DFT results

HSE06 predicts that Na at the Li position (NaLi) in BaLiSb (space group P63/mmc, no. 194) (substitution level 1/8) (remark: doubtful: it includes the strain energy of another functional's geometry) has a substitutional energy of 0.55 eV.

PET-OMat-S (machine-learned potential) predicts that Mn at the Al position (MnAl) (next to 8 Al and 4 Ti) in r-Al2Ti (substitution level 1/16) has a substitutional energy of 0.54 eV.

SevenNet-l3i5 (machine-learned potential) gives Al substituting for Sn (next to 4 Ag and 8 Cu) in Ag3Cu3Sn2 (space group P4mm) (1 in 8) a substitutional energy of -0.60 eV.

HSE06+D3(BJ) predicts that As at the Sb position (AsSb) in Sb2STe2 (space group R-3m, no. 166) (substitution level 1/14) (remark: doubtful: it includes the strain energy of another functional's geometry) has a substitutional energy of 0.47 eV.

r2SCAN+SOC predicts that Cu at the Pd position (Cu(Pd)) in AgPd2V (space group P4/mmm, no. 123) (substitution level 1/16) has a substitutional energy of 0.58 eV.

MS-PBEl predicts that Ge at the Ga position (GeGa) in Al5Ga (space group P-3m1, no. 164) (substitution level 1/4) has a substitutional energy of 0.26 eV.

PET-OMat-S (machine-learned potential) gives Zn substituting for Au in antiperovskite Rb3AuO (space group Pm-3m) (1 in 7) a substitutional energy of 1.50 eV.

optB88-vdW gives Au substituting for Hg (site 2 of 4) in Hg7ZnTe8 (space group Amm2) (1 in 14) (remark: doubtful: it includes the strain energy of another functional's geometry) a substitutional energy of 0.51 eV.

r2SCAN gives Au at the Sn position (AuSn) in TiSn2O4 (space group P42/mbc, no. 135) (substitution level 1/8) a substitutional energy of 2.39 eV.

r2SCAN predicts that Mn at the Fe position (MnFe) in Al2Fe (space group Fddd, no. 70) (substitution level 1/16) (remark: doubtful) has a substitutional energy of -1.87 eV.

r2SCAN gives Ge at the C position (GeC) (next to 4 Ta and 2 W) in TiW3Ta2C6 (space group P4mm, no. 99) (substitution level 1/24) a substitutional energy of 4.49 eV.

HSE06 predicts that Cl at the C position (ClC) in W4Ti2CN5 (space group P3m1, no. 156) (substitution level 1/4) (remark: doubtful: this method may have relaxed the cell to another structure than the given one) has a substitutional energy of 1.88 eV.